[SevenNet-0 (machine-learned potential)] TaB2 (tantalum diboride) (P6/mmm), keeping the CrB2 lattice: elastic constant C44 = 153.0 GPa, Poisson's ratio (Hill average) = 0.361, longitudinal speed of sound in a polycrystal = 7.023 km/s, transverse speed of sound in a polycrystal = 3.275 km/s, elastic Debye temperature = 556.8 K
[PET-OMat-S (machine-learned potential)] MgS (R3m): elastic constant C44 = 18.03 GPa, Poisson's ratio (Hill average) = 0.346, longitudinal speed of sound in a polycrystal = 6.307 km/s, transverse speed of sound in a polycrystal = 3.063 km/s, elastic Debye temperature = 359.9 K
[PBEsol] Zr3S (P6322): elastic constant C44 = 43.70 GPa, Poisson's ratio (Hill average) = 0.347, longitudinal speed of sound in a polycrystal = 5.387 km/s, transverse speed of sound in a polycrystal = 2.610 km/s, elastic Debye temperature = 316.1 K
[PET-OMat-S (machine-learned potential)] Nb6Mn7 (R-3m): elastic constant C44 = 56.32 GPa, Poisson's ratio (Hill average) = 0.362, longitudinal speed of sound in a polycrystal = 5.465 km/s, transverse speed of sound in a polycrystal = 2.541 km/s, elastic Debye temperature = 351.3 K
[PET-MAD-S 1.6 (machine-learned potential)] TaSi3C2Ge2 (P-4m2): elastic constant C44 = 16.95 GPa, Poisson's ratio (Hill average) = 0.364
[PET-OMat-S (machine-learned potential)] Au3PdSn3 (R-3): elastic constant C44 = 9.74 GPa, Poisson's ratio (Hill average) = 0.434, longitudinal speed of sound in a polycrystal = 2.528 km/s, transverse speed of sound in a polycrystal = 0.862 km/s, elastic Debye temperature = 102.0 K
[r²SCAN] PbHg3S4 (P-43m): elastic constant C44 = 3.86 GPa, Poisson's ratio (Hill average) = 0.457, longitudinal speed of sound in a polycrystal = 2.895 km/s, transverse speed of sound in a polycrystal = 0.813 km/s, elastic Debye temperature = 90.71 K
[PET-OMat-S (machine-learned potential)] Ti2Mn2Co2AlGe (P-4m2): elastic constant C44 = 98.95 GPa, Poisson's ratio (Hill average) = 0.277, longitudinal speed of sound in a polycrystal = 6.711 km/s, transverse speed of sound in a polycrystal = 3.728 km/s, elastic Debye temperature = 534.5 K
[SevenNet-0 (machine-learned potential)] LaYNi4Ga2 (P-6m2): elastic constant C44 = 20.06 GPa, Poisson's ratio (Hill average) = 0.345, longitudinal speed of sound in a polycrystal = 3.868 km/s, transverse speed of sound in a polycrystal = 1.880 km/s, elastic Debye temperature = 242.6 K
[PET-OMat-S (machine-learned potential)] TlInMnSnI6 (R3): elastic constant C44 = 7.23 GPa, Poisson's ratio (Hill average) = 0.346, longitudinal speed of sound in a polycrystal = 2.224 km/s, transverse speed of sound in a polycrystal = 1.079 km/s, elastic Debye temperature = 104.1 K
[PET-OMat-S (machine-learned potential)] LaCoGe6 (P4/mmm) (remark: doubtful: the cell is unstable against strain in DFT): elastic constant C44 = 2.96 GPa, Poisson's ratio (Hill average) = 0.449
[MACE-MPA-0 (machine-learned potential)] Mg3Hg3Se5Te (P3m1): elastic constant C44 = 12.19 GPa, Poisson's ratio (Hill average) = 0.340, longitudinal speed of sound in a polycrystal = 3.266 km/s, transverse speed of sound in a polycrystal = 1.608 km/s, elastic Debye temperature = 172.8 K